ThRu2Ge2 (I4/mmm) / r2SCAN+D3(BJ)+SOC / density of states within about 0.2 eV of the Fermi energy 0.445 states/eV per atom
Nb2Mo3 (C2/m), (100) surface, 19.6 Å film / DFT-PBE / density of states within about 0.2 eV of the Fermi energy 0.652 states/eV per atom
Co2NiSi6 (Immm), (001) surface plane, 5.6-Å-thick slab / WC / density of states within about 0.2 eV of the Fermi energy 0.452 states/eV per atom
IrCuAl3 (P3m1), (11-20) surface plane, 4.2-Å-thick slab / DFT-PBE / density of states within about 0.2 eV of the Fermi energy 0.635 states/eV per atom
theta-TaN (P-6m2), (11-20) surface, 5.9 Å film / DFT-PBEsol / density of states within about 0.2 eV of the Fermi energy 0.558 states/eV per atom
D019 Mg3Sn, (0001) surface plane, 5.1-Å-thick slab / DFT-PBE / density of states within about 0.2 eV of the Fermi energy 0.537 states/eV per atom
Hf2TiC3 (I4/mmm), (110) surface, 9.1 Å film / r2SCAN+rVV10 / density of states within about 0.2 eV of the Fermi energy 0.142 states/eV per atom
Mg3Ru2 (P4132), (001) surface, 5.2 Å film / DFT-PBEsol / density of states within about 0.2 eV of the Fermi energy 0.568 states/eV per atom